La3AuSi3 (Imm2)
functional: r2SCAN
bulk modulus B: 76 GPa

Nd(HSeO3)(SeO3)·2H2O (P2_12_12_1)
functional: r2SCAN+rVV10
mean Nd Bader volume: 16.1 Å^3
mean H Bader volume: 1.9 Å^3
mean Se Bader volume: 16.2 Å^3
mean O Bader volume: 16.2 Å^3

Dy3S4 (I-43d)
functional: r2SCAN
per-atom electron population of the occupied Dy(5d) states: 2.0
per-atom electron population of the occupied S(3p) states: 4.7
occupied S 3p band centre relative to EF: -5.25 eV

europium ytterbium iodide (EuYbI4) (P2/m)
functional: r2SCAN+rVV10
effective density of states in the valence band at 300 K: 5.2e+21 cm^-3
valence-band separation Ev1 − Ev2 within the VBM spin channel: 0.00 eV
absolute energy difference between the majority- and minority-spin VBMs: 0.01 eV

ErOCl (R-3m)
functional: HSE06
remark: 4f levels left out
calculated smallest valence-to-conduction band separation at the same k-point: 6.44 eV

Rb2CeScSe4 (P2/m)
functional: r2SCAN+rVV10
per-atom electron population of the occupied Se(4p) states: 4.9
occupied Se 4p band center relative to the valence band maximum: -2.95 eV

intermetallic V5Fe6Sn (Immm)
functional: r2SCAN
per-atom electron population of the occupied V(3d) states: 3.9
occupied V 3d band centre relative to EF: -2.38 eV
per-atom electron population of the occupied Fe(3d) states: 6.8
occupied Fe 3d band centre relative to EF: -2.91 eV
per-atom electron population of the occupied Sn(5s) states: 1.4
occupied Sn 5s band centre relative to EF: -8.96 eV

intermetallic Mg3ZrCd4 (P4/mmm)
functional: r2SCAN
plasma frequency: 4.69 eV
r.m.s. Fermi speed: 7.24 ×10⁵ m/s
ρ0λ product: 17.2 ×10⁻¹⁶ Ω m²
minimum plasma frequency: 4.09 eV
largest principal plasma frequency: 4.97 eV
best-axis ρλ: 15.6 ×10⁻¹⁶ Ω m²

vanadium tin carbide (V2SnC) (R-3m)
functional: r2SCAN
real part of the dielectric constant at a wavelength of 633 nm: 0.73
imaginary part of the dielectric function at 633 nm: 18

intermetallic Ca4Ag3Ga (Pmm2)
functional: r2SCAN
per-atom electron population of the occupied Ag(4d) states: 9.9
occupied Ag 4d band centre relative to EF: -5.12 eV
per-atom electron population of the occupied Ga(4s) states: 1.7
occupied Ga 4s band centre relative to EF: -5.90 eV
per-atom electron population of the occupied Ga(4p) states: 3.2
occupied Ga 4p band centre relative to EF: -1.43 eV

lithium scandium platinum silicide (LiScPtSi) (F-43m)
functional: r2SCAN
calculated lowest direct bandgap including spin-orbit interaction: 1.61 eV

RhZn2In (I4/mmm)
functional: r2SCAN
density of states at the Fermi level: 0.27 per eV per atom

intermetallic MgZrNi10 (Pmmm)
functional: r2SCAN
volume: 12.5 A^3/atom

LiGdUF8 (I-4)
functional: r2SCAN+U
enthalpy of formation: -3.97 eV/atom

TaNb6Ni6 (R-3m)
functional: r2SCAN
net magnetization: 0.11 μB per atom

KCoAu3(CN)6 (P312)
functional: HSE06
calculated smallest valence-to-conduction band separation at the same k-point: 2.86 eV
calculated band gap with SOC: 2.78 eV

titanium vanadium oxide (TiV3O8) (P1)
functional: r2SCAN+U
B/G: 2.77
speed of sound (longitudinal): 8.00 km/s
transverse acoustic velocity: 3.95 km/s
Debye-averaged speed of sound: 4.43 km/s
Debye temp.: 583 K
minimum lattice thermal conductivity: 1.7 W/m-K

sodium scandium fluoride (Na3ScF7) (Cm)
functional: r2SCAN
enthalpy of formation: -3.15 eV/atom

Sc4CCl5 (C2/m)
functional: r2SCAN
plasma frequency: 2.02 eV
r.m.s. Fermi speed: 2.74 ×10⁵ m/s
ρ0λ product: 38.0 ×10⁻¹⁶ Ω m²
minimum plasma frequency: 0.65 eV
largest principal plasma frequency: 3.34 eV
best-axis ρλ: 14.9 ×10⁻¹⁶ Ω m²

intermetallic Mg5PdAg4 (P4/mmm)
functional: r2SCAN
unscreened plasma energy of the conduction electrons: 7.94 eV
minimum Drude plasma frequency over polarization directions: 7.62 eV
lowest plasmon excitation energy: 7.94 eV
plasmonic quality factor −ε1/ε2 at 633 nm: 1.2
solar absorptance of an opaque sample: 17 %
visible transmittance T_vis at a film thickness of 10 nm: 30 %

C20H16Br2CuN8O8 (P-1)
functional: r2SCAN+rVV10
per-atom electron population of the occupied Cu(3d) states: 9.3
occupied Cu 3d band center relative to the valence band maximum: -2.36 eV
per-atom electron population of the occupied C(2p) states: 2.4
occupied C 2p band center relative to the valence band maximum: -5.66 eV
per-atom electron population of the occupied O(2p) states: 4.6
occupied O 2p band center relative to the valence band maximum: -4.05 eV

CsLi2TlBr6 (P1)
functional: r2SCAN+rVV10
per-atom electron population of the occupied Cs(5p) states: 6.0
occupied Cs 5p band center relative to the valence band maximum: -6.50 eV
per-atom electron population of the occupied Tl(6s) states: 1.1
occupied Tl 6s band center relative to the valence band maximum: -5.32 eV
per-atom electron population of the occupied Tl(6p) states: 1.4
per-atom electron population of the occupied Br(4p) states: 5.5

B33 NiTi
functional: r2SCAN
mean Ti Bader volume: 10.2 Å^3
mean Ni Bader volume: 16.8 Å^3

Ta4C3 (R3m)
functional: r2SCAN
density of states at the Fermi level: 0.19 per eV per atom